When the (11-20) surface of Cd3Zn2S3Se2 [R3m] (8.1 Å film) is calculated with PET-OMAD-S (machine-learned potential), the E$_{surf}$ is 0.39 J m-2.
We ran PET-OMat-S (machine-learned potential) on the (11$\bar{2}$0) surface of FeLiN [P6$_{3}$mc] (4.4-Å-thick slab) and found that its E$_{surf}$ is 1.33 J m-2.
When the (100) surface of Al$_{2}$Ga$_{2}$InP$_{5}$ [Imm2] (7.8-Å-thick slab) is calculated with DFT (PBEsol), the E$_{surf}$ is 0.86 J m-2.
We ran DFT (r2SCAN) on the (010) surface of GaAl$_{2}$In$_{3}$N$_{6}$ [Cm] (10.0-Å-thick slab) and found that its E$_{surf}$ is 1.62 J m-2.